First-principles data

In2AsP (I-42d), elements: metals by r²SCAN+rVV10 => formation energy of the most stable exchange antisite pair 3.14 eV
Sm₄MgRu (F4̄3m) by r2SCAN => formation energy of the most stable exchange antisite pair 1.04 eV
C11b WSi₂, elements: metals by r2SCAN => formation energy of the most stable exchange antisite pair 6.08 eV
RbPd2Sb2 (C2/m) by r²SCAN+rVV10 => formation energy of the most stable exchange antisite pair 2.16 eV
NaTaTe₂ (P6₃/mmc), elements: metals by r²SCAN+rVV10 => formation energy of the most stable exchange antisite pair 5.26 eV
YSi₂ (P4₂/mmc), elements: metals by r2SCAN (remark: another defect is cheaper) => formation energy of the most stable exchange antisite pair 2.78 eV
CsAgThTe3 (Cmcm), elements: metals by r2SCAN (remark: another defect is cheaper) => formation energy of the most stable exchange antisite pair 2.27 eV
AcIrSe₃ (Pnma), elements: metals by r2SCAN => formation energy of the most stable exchange antisite pair 3.74 eV
Fe₃Al₂O₂N (P3̄m1), elements: metals by r2SCAN => formation energy of the most stable exchange antisite pair 2.79 eV
CsCuSc₂Se₄ (Cmcm), elements: metals by r²SCAN+rVV10 => formation energy of the most stable exchange antisite pair 1.83 eV
Ca₃Pt₂ (R3̄), elements: metals by r2SCAN (remark: another defect is cheaper) => formation energy of the most stable exchange antisite pair 2.63 eV
Nb₄AlC₃ (P6₃/mmc) by r2SCAN => formation energy of the most stable exchange antisite pair 3.23 eV
Ag₂GaBO₄ (Pc), elements: metals by r2SCAN => formation energy of the most stable exchange antisite pair 1.09 eV
KCuZrTeSe2 (Pnma) by r2SCAN (remark: another defect is cheaper) => formation energy of the most stable exchange antisite pair 1.83 eV
TlTmHfSe₄ (P1̄), elements: metals by r²SCAN+rVV10 => formation energy of the most stable exchange antisite pair 0.11 eV
RbAgIn₂O₄ (P6₃/mmc) by r2SCAN => formation energy of the most stable exchange antisite pair 1.39 eV
stannite Cu₂HgSnSe₄ by r2SCAN => formation energy of the most stable exchange antisite pair 0.19 eV
beta-MoGe2 (I4/mmm), elements: metals by r2SCAN => formation energy of the most stable exchange antisite pair 4.57 eV
Na2Ni2Mo3O12 (C2/c) by r²SCAN+U => formation energy of the most stable exchange antisite pair 0.66 eV
AgInS2 (Pna21) by HSE06 => formation energy of the most stable exchange antisite pair 1.25 eV
Cu₃MoAsSe₃ (Cmc2₁) by r2SCAN (remark: another defect is cheaper) => formation energy of the most stable exchange antisite pair 2.55 eV
Ag₃Mg₂AsO₆ (P3₁12) by r2SCAN => formation energy of the most stable exchange antisite pair 2.53 eV
Hf₅Sb₃ (I4/mcm), elements: metals by r2SCAN => formation energy of the most stable exchange antisite pair 3.47 eV
BaPd₃O₄ (Pm3̄n), elements: metals by r2SCAN => formation energy of the most stable exchange antisite pair 2.90 eV
ScFe₂Si₂ (I4/mmm), elements: metals by r2SCAN => formation energy of the most stable exchange antisite pair 2.39 eV
YRu₂Si₂ (I4/mmm), elements: metals by r2SCAN => formation energy of the most stable exchange antisite pair 3.66 eV
K₂ZnZrSe₃S (Cm), elements: metals by r²SCAN+rVV10 => formation energy of the most stable exchange antisite pair 1.52 eV
NiSn (P6₃/mmc), elements: metals by r2SCAN (remark: another defect is cheaper) => formation energy of the most stable exchange antisite pair 3.66 eV
Sr₂BeSb₂ (Pnma) by r²SCAN+rVV10 (remark: another defect is cheaper) => formation energy of the most stable exchange antisite pair 3.16 eV
RaSmCdPSe₂ (Pnma) by r²SCAN+rVV10 => formation energy of the most stable exchange antisite pair 2.10 eV
As₂Te₃ (P2₁/c), elements: metals by r²SCAN+D4 => formation energy of the most stable exchange antisite pair 0.50 eV
Y₃Cu₅ (Pnma), elements: metals by r2SCAN => formation energy of the most stable exchange antisite pair 1.71 eV